Simulation summary

Crystal  Space group  Case  Functional  Remark  Result
gaseous Se(SiH3)  -  name: (silyl)selenium  G0W0@ωB97X-D3(BJ)//ωB97X-D3(BJ)  not checked against measurements  binding energy of occupied level 1 (counted from the highest, with levels of like energy grouped) 9.3 eV; binding energy of occupied level 2 (counted from the highest, with levels of like energy grouped) 9.7 eV; binding energy of occupied level 3 (counted from the highest, with levels of like energy grouped) 10.7 eV; binding energy of occupied level 4 (counted from the highest, with levels of like energy grouped) 11.4 eV; binding energy of occupied level 5 (counted from the highest, with levels of like energy grouped) 11.8 eV; binding energy of occupied level 6 (counted from the highest, with levels of like energy grouped) 13.1 eV
Si(100)-(2×1), with one H on each dimer atom  -  band of the Si-H stretch of SiH bonded to three Si (4 modes per cell) at the reacting site after the step Si-H* + Ru(EtCp)(dmpd) → Si-Ru(EtCp)* + Hdmpd (dmpd = 2,4-dimethylpentadienyl), 1.2 nm² cell  rev-vdW-DF2  the product may have lower forms  harmonic wavenumber (intensity-weighted mean) 2056 cm-1
CuAl2  I4/mcm  Mn-F pair (Mn on Cu's site and interstitial F), θ phase structure, 96-site supercell, 3.31 Å apart, sharing 1 host neighbour, F beside 2 Al  PBEsol on rescaled r²SCAN geometries  not checked against measurements; the functionals find different magnetic states  binding energy (positive if they attract) 0.002 eV
Hf/N-terminated HfN(100) with adsorbed (CH₃)₃CNH₂  -  -  rev-vdW-DF2  this method missed its lab check  adsorption energy (negative if bound) -1.27 eV; formation energy (against CH4(g), NH3(g) and H2(g)) 1.33 eV
Zn-doped GaAlAs₂ (P-4m2, 3.12% of Al sites substituted, 3.4×10²⁰ cm⁻³)  -  ordered alloy, periodic array of neutral dopants, at the undoped r2SCAN lattice, no spin-orbit coupling  DFT-r2SCAN  the same calculation in HSE06 missed its lab check  optical effective mass along c (undoped host with as many holes in rigid bands) 0.465 m_e; optical effective mass perpendicular to c (undoped host with as many holes in rigid bands) 0.469 m_e
homogeneous gas-phase protolytic reaction between VOCl₃ and H₂O₂ producing VO(OOH)Cl₂ and HCl  -  -  PBE0-D3(BJ)//ωB97X-D3(BJ)  the same calculation in ωB97M-V missed its lab check on activation energies  activation enthalpy at 298 K (from separated reactants, singlet path) 41.5 kJ/mol
H in place of one Mo atom 0.1 Å below the Mo/Si-terminated tetragonal MoSi2(110) surface  -  H sits at the side of the vacancy, whose formation is included  r²SCAN+rVV10 on rescaled rev-vdW-DF2 geometries  the same calculation in rev-vdW-DF2 missed its lab check on pure metals  substitution energy (H taken from gaseous ½ H2, Mo returned to solid Mo) 1.52 eV; segregation energy (from the like site 4.6 Å deep, negative if this site is favored) -3.09 eV
Al-site Co at the commensurate RuAl(110)/TaN(0001) heterointerface, with TaN in the WC structure type and Ta-terminated  -  one solute atom per 1.51 nm², matched at 6:10 surface cells, rotated by 24.7°, TaN strained by 1.6% and -0.5%  DFT-r2SCAN  not checked against measurements; an idealized interface, with no sites tried inside the TaN  segregation energy from a substitutional site in bulk RuAl (negative if bound) (most stable site) -0.18 eV
dissociation of adsorbed CO into C* and O* on Ni/Si-terminated NiSi(111) precovered with 8.6 CO nm⁻²  -  1.16 nm² cell  harmonic transition-state theory on r²SCAN+rVV10//rev-vdW-DF2  the same calculation in rev-vdW-DF2 missed its lab check on clean surfaces' barriers; the layer rearranges into a higher form than its reference, and a lower one may exist; the barrier may be far too high, as the path may not begin at the reactant's lowest pose; the surface itself rearranges  log10 of the forward rate constant in s⁻¹ (200 °C) -1.7; log10 of the forward rate constant in s⁻¹ (300 °C) 0.8; log10 of the forward rate constant in s⁻¹ (400 °C) 2.5
dimethylaminosilane on a bare TiC(100) slab  -  coverage 0.82 per nm², intact  vdW-DF2  at best metastable, as a reacted form is lower in r2SCAN+rVV10  shortest bond from adsorbate Si to surface C 1.88 Å
aqueous [VO(C2O4)(H2O)3]  -  octahedral, doublet, ligand bound by 2 carboxyl O; ligand, in any protonation state: oxalate  B3LYP-D4/C-PCM with 12 explicit outer waters  -  mean bond length from V to the ligand's carboxyl O 2.002 Å; mean bond length from V to oxo 1.596 Å; mean bond length from V to water 2.131 Å; number of hydrogen bonds donated to the outer waters 6; number of hydrogen bonds accepted from the outer waters 5
Co(acac)3 adsorbed on Si-terminated CoSi2(111) precovered with 16.1 Si per nm²  -  1.49 nm² cell, acac: acetylacetonate  r²SCAN+rVV10//rev-vdW-DF2  the same calculation in rev-vdW-DF2 missed its lab check on clean surfaces  adsorption energy (negative if bound) -2.28 eV
alpha-cristobalite SiO₂ (101) surface, single silanol coverage 4.9 /nm²  -  reaction O-Co(iPr-amd)* + NH3 → O-Co(NH2)* + HiPr-amd (co-reactant's ligand exchange; following O-H* + Co(iPr-amd)2 → O-Co(iPr-amd)* + HiPr-amd; the grafted Co is bonded to one O and one OH of the surface; iPr-amd = N,N'-diisopropylacetamidinato), 1.63 nm² cell  transition-state theory on rev-vdW-DF2//r²SCAN+rVV10  r2SCAN+rVV10 missed its lab check on barriers; a barrierless path may exist; the products lie above the transition state; the reference surface isn't in its lowest form; the reference surface relaxed to a lower form  log10 of the rate of crossing the barrier in s⁻¹ (from the gas at 1 Torr, per free site, 200 °C) 5.0; log10 of the rate of crossing the barrier in s⁻¹ (from the gas at 1 Torr, per free site, 300 °C) 4.5; log10 of the rate of crossing the barrier in s⁻¹ (from the gas at 1 Torr, per free site, 400 °C) 4.2; log10 of the rate constant of crossing the barrier in s⁻¹ (from the adsorbed state, 100 °C) 4.8; log10 of the rate constant of crossing the barrier in s⁻¹ (from the adsorbed state, 200 °C) 6.4; log10 of the rate constant of crossing the barrier in s⁻¹ (from the adsorbed state, 300 °C) 7.5
the gas-phase protolysis Ru(MeCp)2 + N2H4 → Ru(NH2NH)(MeCp) + MeCpH  -  MeCpH: 1-methylcyclopentadiene  ωB97X-D3(BJ)  -  Ru-N distance (new bond in the first product) 1.89 Å; Ru-N Mayer bond order (new bond in the first product) 1.03; Hirshfeld charge on the Ru in the first product 0.26 e; H-C distance (new bond in the second product) 1.11 Å; H-C Mayer bond order (new bond in the second product) 0.92
cubic Y2O3  Ia-3  Ca on Y's site next to Ge on Y's site, charge +1, spin 1/2, on the Y site with 6 O at a mean 2.28 Å and the Y site with 6 O at a mean 2.28 Å, about C1 symmetry, nucleus: Y with 6 O at 2.20 to 2.46 Å, 2.23 Å from the atom with the most spin  PBEsol on HSE06 geometries  the isotropic part lacks core polarization  isotropic ⁸⁹Y hyperfine coupling a 7.05 MHz; axial ⁸⁹Y hyperfine coupling b (A∥ = a + 2b) 0.14 MHz
amorphous ternary oxide containing indium and gallium in a mole ratio of 1 to 5  -  O atom (neighbours Ga at 1.88 Å (which has 5 O), Ga at 1.89 Å (5 O), Ga at 1.98 Å (4 O); 2.93 Å from the defect) at an O vacancy (charge 0; the missing O was bonded to 3 Ga; nearest metals Ga at 1.4 Å, Ga at 1.7 Å, Ga at 2.8 Å, Ga at 3.1 Å and Ga at 3.3 Å), 1 eV broadening, energy scale calibrated to ZnO's measured peak  r²SCAN with half a core hole  such values missed their lab check; a learned potential made the glass; includes a lasting rearrangement of the glass  onset of the O K-edge absorption (where the cross-section reaches 0.25 Mb) 531.37 eV; centroid of the O K-edge absorption (over 528 to 548 eV) 539.58 eV; peak energy of the O K-edge absorption (1st of 4 peaks) 534.7 eV; peak energy of the O K-edge absorption (2nd of 4 peaks) 536.4 eV; peak energy of the O K-edge absorption (3rd of 4 peaks) 539.6 eV; peak energy of the O K-edge absorption (4th of 4 peaks) 542.2 eV
adsorption system SiHOC(CF₃)(CHC(CF₃)(O)) on iridium (100)  -  -  r²SCAN+rVV10//rev-vdW-DF2  the same calculation in rev-vdW-DF2 missed its lab check  formation energy (against H2O(g), CH4(g), SiH4(g), HF(g) and H2(g)) 5.58 eV
MgO (magnesium monoxide)  -  H-Na pair (Hᵢ–Na(Mg)), charge -1, spin 1/2, about C3v symmetry, nucleus: Mg with 6 O at 2.05 to 2.14 Å, 3.45 Å from the atom with the most spin, mean of 6 alike  DD-PBE0 on HSE06 geometries  this charge is never the stable one; the isotropic part lacks core polarization  isotropic ²⁵Mg hyperfine coupling a -0.24 MHz; axial ²⁵Mg hyperfine coupling b (A∥ = a + 2b) -0.12 MHz
bare Ta(110)  -  ordered monolayer of the carboxylic acid C12H22O2 (R-COOH → RCOO* + ½ H2, R = undec-10-enyl), 4.35 molecules per nm², 1 per cell  rev-vdW-DF2  this kind of calculation missed its lab check; such changes were mostly too negative; a carboxylate has bent over, and binds through its carbon too  change in work function on coating -1.26 eV
NbN (niobium(III) nitride)  P6̄m2, #187  Ca diffusion via vacancies, on Nb's site, paired with a vacancy of Nb  DFT-r2SCAN  not checked against measurements; a structure wasn't relaxed in its final electronic state; activation energies built on it missed their lab check  migration barrier (within the (001) plane) 3.13 eV; upper bound on the migration barrier (in all three dimensions) 3.60 eV; top of the highest hop in which the guest moves (above the lowest guest-vacancy pair) 1.03 eV
the reaction SiBr2* → SiBr* + Br* on Sc/Si-terminated ScSi(010) (axes c < a < b)  -  -  harmonic transition-state theory on optB88-vdW//rev-vdW-DF2  the same calculation in rev-vdW-DF2 missed its lab check on barriers; an adsorbate has partly split; no saddle was found on the path  log10 of the backward rate constant in s⁻¹ (300 °C, per site at unit coverages) 1.5
Pt(MeCp)Me3 adsorbed on hydroxylated bixbyite In2O3(111), with 3.4 bridging OH per nm²  -  coverage 0.56 per nm², intact  r²SCAN+rVV10  -  shortest nonbonded distance from adsorbate C to surface In 3.11 Å; largest change in Pt-C bond length on adsorption 0.031 Å; largest change in C-C bond length on adsorption 0.012 Å
Ru(0001) + 1/4 ML O (hcp hollows, 2×2)  -  band of the antisymmetric Ti-N stretch of N bonded to two C and Ti (mixed with the rock of CH3 bonded to N; one mode per cell) at the reacting site after the step Ti(NMe2)4 → Ti(NMe2)3* + NMe2*, 1.0 nm² cell  r²SCAN+rVV10  such values missed their lab check in r2SCAN+rVV10; the product may have lower forms  harmonic wavenumber 565 cm-1; harmonic wavenumber with D in place of H 511 cm-1
Ag(111) surface carrying 3.5 adsorbed oxygen atoms per nm², with no termination before adsorption  -  0.86 nm² cell  RPBE//r²SCAN+rVV10  r2SCAN+rVV10 missed its lab check on level shifts  work function 5.38 eV; change in work function from the unmodified surface 1.12 eV
amorphous ternary oxide containing indium and zinc in a mole ratio of 2 to 1  -  O atom (bonded to 4 In; 3.63 Å from the defect) at interstitial H (charge +1; as a hydroxyl; nearest metals Zn at 2.4 Å, In at 2.6 Å, Zn at 2.8 Å, In at 2.9 Å and In at 2.9 Å)  DFT-r2SCAN  such values missed their lab check; a learned potential made the glass  quadrupole coupling C_Q of ¹⁷O -2.70 MHz; field-gradient asymmetry η 0.79
rutile GeO₂ (P42/mnm) with Mo at 4.17% of the Ge positions and a dopant density of 1.5 × 10²¹ /cm³  -  periodic array of neutral dopants, at the undoped r2SCAN lattice, no spin-orbit coupling  TASK on r²SCAN geometries  not checked against measurements  calculated band gap of the undoped host 3.386 eV
LaAlO₃ in the amorphous state  -  reaction La-O + H2 → La-H + H-O of one molecule with one La-O bond, at the bond with the lowest transition state found  PBE0-D3(BJ) on r²SCAN+rVV10 geometries  barely checked against measurements; a learned potential made the glass; probably about 0.2 eV too low, to judge by coupled cluster on molecules; the search is unsure in glasses with a metal; the attacked bond doesn't fully break  activation barrier (from the molecule's lowest state beside the bond) 0.29 eV
amorphous In-Ga oxide (In:Ga = 1:2)  -  O atom (bonded to 1 In and 2 Ga; 2.60 Å from the defect) at an O vacancy holding one H (charge -1; as H on metal; the missing O was bonded to 3 Ga; nearest metals Ga at 2.0 Å, Ga at 2.0 Å, Ga at 2.6 Å, In at 3.2 Å and Ga at 3.3 Å)  DFT-r2SCAN  not checked against measurements; a learned potential made the glass; metals trap two of the electrons, and in HSE06 such forms are almost never as stable as charge +1; without the cell's charged background, about 0.2 eV higher per unit of positive charge; with the core hole its sign may differ  initial-state O 1s binding-energy shift (relative to its element's mean in the defect-free film) -0.54 eV; initial-state O 1s binding-energy shift (relative to the same atom without the defect) -0.15 eV
OsHfP  P6̄2m, #189  -  DFT-HSE06  not checked against measurements; the lattice has imaginary phonons at 295 K in one or more functionals  Fermi surface area summed over both spins 17.3 Å⁻²; mean Fermi velocity 3.88 ×10⁵ m/s; density of states at the Fermi level 0.523 states/(eV atom)
In-site-doped In₂O₃ (Ia-3) with [Ta]/([Ta] + [In]) = 1.56% (4.8×10²⁰ cm⁻³)  -  periodic array of neutral dopants, site beside 6 O, at the undoped r2SCAN lattice, site symmetry 2, no spin-orbit coupling  DFT-r2SCAN  not checked against measurements; another form is close in energy, and other methods may prefer it  shift on doping of the lowest level into which the valence band edge splits -0.200 eV; spectral weight of the lowest level into which the valence band edge splits 19 %; shift on doping of the second-lowest level into which the valence band edge splits -0.004 eV; spectral weight of the second-lowest level into which the valence band edge splits 76 %
formation of [CeF₃(H₂O)₄] from [CeF₂(H₂O)₆]⁺ and F⁻ in aqueous solution with release of 2 H₂O  -  -  LC-ωPBE-D3(BJ)/SMD//B3LYP-D4 with no outer waters  the same calculation in ωB97M-V/SMD missed its lab check; the method's mean absolute error on like measurements is 10.4 log units  log10 of the binding constant at 25 °C 13.0
SnO₂ in the amorphous state  -  reaction Sn-O + H2O → Sn-OH + H-O of one molecule with one Sn-O bond, at one 2.22 Å bond picked as typical, with the attacked Sn bonded to 7 O, and the leaving O to 3 Sn at angles of 113° and 139° to the bond  r²SCAN+rVV10  barely checked against measurements; a learned potential made the glass; probably about 0.2 eV too low, to judge by coupled cluster on molecules; the search is unsure in glasses with a metal; the attacked bond doesn't fully break  transition-state energy (relative to the free gas and the empty glass) 1.94 eV